Computed values

[r²SCAN] orthorhombic PdTbAs [Pnma]: shear modulus = 54.9 GPa, Young's modulus = 142 GPa, Poisson ratio = 0.30, density = 9.76 g/cm³, hydrostatic bulk modulus = 114 GPa, universal anisotropy index = 0.14
[r²SCAN] orthorhombic Cr₆YGe₆ [Amm2]: elastic constant (C44) = 79.3 GPa, elastic constant (C55) = 85.1 GPa, elastic constant (C66) = 85.7 GPa
[r²SCAN] orthorhombic Rh₃LaBP [Cmcm]: electrons per atom (filled shells, B 2p) = 2.3, band centre from the Fermi level (filled shells, B 2p) = -4.81 eV, electrons per atom (filled shells, P 3p) = 3.4, band centre from the Fermi level (filled shells, P 3p) = -4.99 eV
[r2SCAN+rVV10] C18H18BNO [P-1]: electron density of states mass = 4.6 m_e, effective density of conduction states at 300 K = 2.5e+20 per cm³, distance to the next conduction band = 0.10 eV, hole mass = 18 m_e, hole density of states mass = 9.9 m_e, effective density of valence states at 300 K = 7.9e+20 per cm³